Simulation summary

At the DD-PBE0 level, an O vacancy in amorphous In-Ga-Zn oxide (In:Ga:Zn = 2:1:2) (161-atom sample no. 4, Fermi level at the conduction band minimum, against ½O2) (remark: a learned potential made the glass; not checked against measurements; corrected for the glass's own relaxation) shows a formation energy at the most stable site (charge +2) of 2.41 eV.
At the HSE06 (relaxed in HSE06) level, interstitial H in amorphous In-Zn oxide (In:Zn = 5:1) (174-atom sample no. 4, Fermi level at the conduction band minimum, against ½H2) (remark: a learned potential made the glass; not checked against measurements) shows a formation energy at the most stable site (charge +1) of -1.68 eV and a formation energy at the most stable site (charge -1, counting only the hydride at -1) of 0.93 eV.
At the DFT-HSE06 level, low-density a-InGaZnO4 (4.75 g/cm³) with interstitial H (168-atom supercell, sample 8, E_F at the CBM, referenced to ½H2) (remark: a learned potential made the glass; not checked against measurements; includes a lasting rearrangement of the glass) shows a formation energy at the most stable site (charge -1, as a hydroxyl beside two trapped electrons) of -0.47 eV.
At the DD-PBE0 level, interstitial H in amorphous In-Ga oxide (In:Ga = 3:1) (180-atom sample no. 8, Fermi level at the conduction band minimum, against ½H2) (remark: a learned potential made the glass; not checked against measurements; includes a lasting rearrangement of the glass) shows a formation energy at the most stable site (charge -1, as a hydroxyl beside two trapped electrons) of -0.26 eV.
At the HSE06 (relaxed in HSE06) level, O vacancy in amorphous In–Zn–O with a cation ratio In:Zn of 1:5 (150-atom supercell, sample 3, E_F at the CBM, referenced to ½O2) (remark: a learned potential made the glass; not checked against measurements) shows a formation energy at the most stable site (charge 0) of 2.66 eV.
At the DFT-HSE06 level, O vacancy in amorphous In–Ga–Zn–O with a cation ratio In:Ga:Zn of 4:2:3 (168-atom supercell, sample 2, E_F at the CBM, referenced to ½O2) (remark: a learned potential made the glass; not checked against measurements) shows a formation energy at the most stable site (charge +2) of 1.77 eV and a formation energy at the most stable site (charge 0) of 2.01 eV.
According to DFT-r2SCAN, O vacancy in amorphous In–Ga–Zn–O with a cation ratio In:Ga:Zn of 5:1:6 (162-atom supercell, sample 2, E_F at the CBM, referenced to ½O2) (remark: a learned potential made the glass; not checked against measurements; corrected for the glass's own relaxation) has a formation energy at the most stable site (charge +2) of 1.35 eV.
According to DFT-r2SCAN, an O vacancy in amorphous In-Ga-Zn oxide (In:Ga:Zn = 2:1:1) (171-atom sample no. 4, Fermi level at the conduction band minimum, against ½O2) (remark: a learned potential made the glass; not checked against measurements; corrected for the glass's own relaxation) has a formation energy at the most stable site (charge +2) of 1.58 eV.
At the DD-PBE0 level, a-In-Zn-O (In:Zn = 1:1) containing an H_i defect (162-atom supercell, sample 1, E_F at the CBM, referenced to ½H2) (remark: a learned potential made the glass; not checked against measurements; includes a lasting rearrangement of the glass) shows a formation energy at the most stable site (charge -1, as a hydroxyl beside two trapped electrons) of -0.73 eV.
At the DFT-HSE06 level, interstitial H in amorphous In-Ga-Zn oxide (In:Ga:Zn = 4:1:1) (174-atom sample no. 5, Fermi level at the conduction band minimum, against ½H2) (remark: a learned potential made the glass; not checked against measurements; includes a lasting rearrangement of the glass) shows a formation energy at the most stable site (charge -1, as a hydroxyl beside two trapped electrons) of 0.42 eV.
According to DD-PBE0, interstitial H in amorphous In-Ga-Zn oxide (In:Ga:Zn = 3:2:1) (174-atom sample no. 5, Fermi level at the conduction band minimum, against ½H2) (remark: a learned potential made the glass; not checked against measurements) has a formation energy at the most stable site (charge +1) of -0.52 eV and a formation energy at the most stable site (charge -1, counting only the hydride at -1) of 0.64 eV.
At the DFT-HSE06 level, O vacancy in amorphous In–Ga–Zn–O with a cation ratio In:Ga:Zn of 1:4:1 (174-atom supercell, sample 3, E_F at the CBM, referenced to ½O2) (remark: a learned potential made the glass; not checked against measurements) shows a formation energy at the most stable site (charge +2) of 2.96 eV and a formation energy at the most stable site (charge 0) of 2.65 eV.
According to DFT-r2SCAN, O vacancy in amorphous In–Ga–Zn–O with a cation ratio In:Ga:Zn of 1:3:2 (168-atom supercell, sample 3, E_F at the CBM, referenced to ½O2) (remark: a learned potential made the glass; not checked against measurements) has a formation energy at the most stable site (charge +2) of 2.55 eV and a formation energy at the most stable site (charge 0) of 2.55 eV.
At the DFT-r2SCAN level, O vacancy in amorphous Ga–Zn–O with a cation ratio Ga:Zn of 5:1 (174-atom supercell, sample 1, E_F at the CBM, referenced to ½O2) (remark: a learned potential made the glass; not checked against measurements; corrected for the glass's own relaxation) shows a formation energy at the most stable site (charge +2) of 2.91 eV.
According to DFT-r2SCAN, interstitial H in amorphous In-Ga-Zn-O with an In:Ga:Zn atomic ratio of 2:2:1 (168-atom supercell, sample 8, E_F at the CBM, referenced to ½H2) (remark: a learned potential made the glass; not checked against measurements) has a formation energy at the most stable site (charge +1) of -1.10 eV, a formation energy at the most stable site (charge -1, counting only the hydride at -1) of 0.81 eV and a formation energy at the most stable site (charge -1, as a hydroxyl beside two trapped electrons) of 0.47 eV.
At the DD-PBE0 level, a-In-Ga-O (In:Ga = 1:2) containing an H_i defect (180-atom supercell, sample 8, E_F at the CBM, referenced to ½H2) (remark: a learned potential made the glass; not checked against measurements; includes a lasting rearrangement of the glass) shows a formation energy at the most stable site (charge -1, as a hydroxyl beside two trapped electrons) of -0.51 eV.
At the HSE06 (relaxed in HSE06) level, interstitial H in amorphous In-Ga-Zn-O with an In:Ga:Zn atomic ratio of 2:1:3 (162-atom supercell, sample 6, E_F at the CBM, referenced to ½H2) (remark: a learned potential made the glass; not checked against measurements; includes a lasting rearrangement of the glass) shows a formation energy at the most stable site (charge -1, as a hydroxyl beside two trapped electrons) of 0.53 eV.
According to DFT-r2SCAN, amorphous In2O3 with an O vacancy (180-atom supercell, sample 4, E_F at the CBM, referenced to ½O2) (remark: a learned potential made the glass; not checked against measurements) has a formation energy at the most stable site (charge +2) of 1.05 eV.
According to DFT-r2SCAN, interstitial H in amorphous In-Ga-Zn-O with an In:Ga:Zn atomic ratio of 1:1:2 (162-atom supercell, sample 7, E_F at the CBM, referenced to ½H2) (remark: a learned potential made the glass; not checked against measurements; includes a lasting rearrangement of the glass) has a formation energy at the most stable site (charge -1, as a hydroxyl beside two trapped electrons) of 0.30 eV.
According to HSE06 (relaxed in HSE06), O vacancy in amorphous Ga–Zn–O with a cation ratio Ga:Zn of 1:1 (162-atom supercell, sample 4, E_F at the CBM, referenced to ½O2) (remark: a learned potential made the glass; not checked against measurements; corrected for the glass's own relaxation) has a formation energy at the most stable site (charge +2) of 3.05 eV and a formation energy at the most stable site (charge 0) of 2.80 eV.
At the DFT-HSE06 level, interstitial H in amorphous In-Ga-Zn-O with an In:Ga:Zn atomic ratio of 1:2:1 (171-atom supercell, sample 7, E_F at the CBM, referenced to ½H2) (remark: a learned potential made the glass; not checked against measurements; includes a lasting rearrangement of the glass) shows a formation energy at the most stable site (charge -1, as a hydroxyl beside two trapped electrons) of 0.34 eV.
At the HSE06 (relaxed in HSE06) level, a-Ga-Zn-O (Ga:Zn = 1:2) containing an H_i defect (156-atom supercell, sample 7, E_F at the CBM, referenced to ½H2) (remark: a learned potential made the glass; not checked against measurements) shows a formation energy at the most stable site (charge +1) of -0.90 eV and a formation energy at the most stable site (charge -1, counting only the hydride at -1) of 0.05 eV.
At the DFT-r2SCAN level, interstitial H in amorphous In-Ga-Zn-O with an In:Ga:Zn atomic ratio of 10:1:1 (177-atom supercell, sample 3, E_F at the CBM, referenced to ½H2) (remark: a learned potential made the glass; not checked against measurements) shows a formation energy at the most stable site (charge +1) of -1.75 eV and a formation energy at the most stable site (charge -1, counting only the hydride at -1) of 0.91 eV.
At the DD-PBE0 level, O vacancy in amorphous In–Zn–O with a cation ratio In:Zn of 1:2 (156-atom supercell, sample 4, E_F at the CBM, referenced to ½O2) (remark: a learned potential made the glass; not checked against measurements) shows a formation energy at the most stable site (charge +2) of 1.99 eV and a formation energy at the most stable site (charge 0) of 2.48 eV.
At the HSE06 (relaxed in HSE06) level, amorphous Ga2O3 with an O vacancy (mean over samples, Fermi level at the conduction band minimum, against ½O2) (remark: a learned potential made the glass; not checked against measurements) shows a formation energy at the most stable site (charge +2) of 3.53 eV and a formation energy at the most stable site (charge 0) of 2.85 eV.
At the HSE06 (relaxed in HSE06) level, O vacancy in amorphous In–Ga–O with a cation ratio In:Ga of 2:1 (180-atom supercell, sample 8, E_F at the CBM, referenced to ½O2) (remark: a learned potential made the glass; not checked against measurements) shows a formation energy at the most stable site (charge +2) of 1.02 eV and a formation energy at the most stable site (charge 0) of 2.20 eV.
According to DD-PBE0, interstitial H in amorphous In-Ga-Zn-O with an In:Ga:Zn atomic ratio of 2:3:1 (174-atom supercell, sample 7, E_F at the CBM, referenced to ½H2) (remark: a learned potential made the glass; not checked against measurements) has a formation energy at the most stable site (charge +1) of -0.70 eV, a formation energy at the most stable site (charge -1, counting only the hydride at -1) of 0.02 eV and a formation energy at the most stable site (charge -1, as a hydroxyl beside two trapped electrons) of -0.07 eV.
According to DD-PBE0, interstitial H in amorphous Ga-Zn oxide (Ga:Zn = 1:5) (150-atom sample no. 6, Fermi level at the conduction band minimum, against ½H2) (remark: a learned potential made the glass; not checked against measurements; corrected for the glass's own relaxation) has a formation energy at the most stable site (charge +1) of -0.55 eV.
According to HISS, O vacancy in amorphous Ga–Zn–O with a cation ratio Ga:Zn of 2:1 (168-atom supercell, sample 8, E_F at the CBM, referenced to ½O2) (remark: a learned potential made the glass; not checked against measurements) has a formation energy at the most stable site (charge 0) of 2.95 eV.